{"compound": "monoclinic HfO2(001) film on an amorphous SiO2 substrate", "system": "Hf atom (bonded to 5 O at 2.07 to 2.31 Å and 1 Hf at 3.16 Å; 1.8 Å from the defect's centre; 1.6 Å into the monoclinic HfO2 from the interface) at an O vacancy (charge -1; spin moment 1 μB; 0.8 Å into the monoclinic HfO2 from the interface) in a stack", "method": "PBEsol ΔSCF on HSE06 geometries", "remark": "atoms' shifts narrowly missed their lab check; one small model of the interface; the mean of any spin-split line; the frozen core made Hf's shifts 21% too large in test molecules", "Hf 4f core-level shift (CLS) referenced to the mean binding energy within the m-HfO2 in the absence of the defect [eV]": -1.45}
{"compound": "supported Pd_3 cluster on bare ZrN(100)", "system": "most stable configuration found, no reaction with the surface", "method": "r2SCAN+rVV10", "remark": "this method missed its lab check; this method wrongly makes the bulk metal magnetic; the flat form isn't level", "energy per atom above the bulk-metal reference [eV]": 0.66}
{"compound": "N2TaTi", "space_group": "I41/amd, #141", "system": "H bound to the Ta vacancy, 1 N adjacent to H, one Ti atom relocated from its regular position to one of the Ta sites", "method": "r2SCAN+rVV10 on rescaled r2SCAN geometries", "remark": "not checked against measurements; the real crystal is probably full of vacancies, unlike this ideal one; the lone vacancy reconstructs, with one Ti atom moved from its own site to a site of Ta", "binding energy Eb between the vacancy and the H interstitial (zero-point vibrations omitted, positive if binding is favourable) [eV]": 0.99, "Eb(H–vacancy) for interstitial H (positive = bound, incl. r²SCAN ZPE) [eV]": 0.97}
{"compound": "Ga-doped antipolar orthorhombic Pbca ZrO2 with 6.25% Ga on the cation sites and 1.56% charge-compensating O vacancies on the O sites", "system": "epitaxially strained to the (001) plane of the polar phase at -3% biaxial strain, in its own lowest-energy orientation, single Zr30Ga2O63 SQS", "method": "r2SCAN", "remark": "not checked against measurements", "shortest edge length of the pseudo-cubic unit cell [Å]": 4.910, "second-longest pseudocubic lattice parameter [Å]": 5.122, "longest cell edge in the pseudocubic setting [Å]": 5.294}
{"compound": "0.9 Cl atoms nm⁻² on initially bare CoSi2(111) ending in a Si-Co-Si trilayer", "system": "reaction HCl(g) → Cl(surface) + 1/2 H2(g), 1.10 nm² surface cell", "method": "rev-vdW-DF2//r2SCAN+rVV10", "remark": "not checked against measurements", "mean reaction energy between zero coverage and this coverage [eV]": -0.99}
{"compound": "surface Co(CH2CHCH2)(CO)3 splitting into Co(CH2CHCH2)(CO)2 and CO, all adsorbed, on Co/Si-terminated CoSi(100) precovered with 2.6 CH2CHCH2 per nm²", "system": "surface cell area 1.56 nm²", "method": "rev-vdW-DF2", "remark": "this method missed its lab check on clean surfaces' barriers; the barrier may be too high, as the path starts above the reactants' lowest state; the clean surface's value is doubtful", "ΔEa,app (covered − clean), with gas-phase reference states [eV]": 1.00}
{"compound": "β-gallium oxide", "system": "C_O–Zn_Ga complex, lowest-energy structure taken separately for each charge", "method": "r2SCAN", "remark": "the pair may not be bound; not checked against measurements", "minimum principal component of the elastic dipole tensor, charge state -1, Fermi level at the valence band maximum (positive for expansion) [eV]": -2.0, "intermediate principal double-force moment of the defect (elastic dipole, positive = expansive), charge -1, Fermi level at the top of the valence band [eV]": 14.3, "largest principal value of the elastic dipole tensor in charge state -1 with the Fermi level at the VBM (positive for lattice expansion) [eV]": 14.8}
{"compound": "amorphous InGaZnO4 with an amorphous SiO2 overlayer", "system": "O vacancy with added N (charge +5; 2.1 Å into the amorphous InGaZnO4 from the interface; nearest its centre are N at 0.0 Å, O at 1.2 Å and O at 1.3 Å) in a stack", "method": "PBEsol on HSE06 geometries", "remark": "atoms' shifts narrowly missed their lab check; one small model of the interface; includes a wider rearrangement of the stack; an unsure alignment; atoms move off their sites; the passivant doesn't stay bonded at the defect", "initial-state O 1s binding energy shift due to the defect, for a single atom 1.2 Å from the defect centre [eV]": 3.69, "initial-state O 1s binding energy shift due to the defect, for a single atom 1.3 Å from the defect centre [eV]": 3.68, "initial-state Ga 2p binding energy shift due to the defect, for a single atom 2.6 Å from the defect centre [eV]": 1.39, "initial-state Zn 2p binding energy shift due to the defect, for a single atom 2.8 Å from the defect centre [eV]": 0.58, "initial-state O 1s core-electron binding energy shift (ΔCEBE) induced by the defect on one atom lying 2.9 Å from its centre, the lower in value of 2 classes at that radius [eV]": 0.09, "change in O 1s binding energy on introducing the defect (initial-state model, single atom, higher in value of 2 kinds of site 2.9 Å from the defect centre) [eV]": 0.43}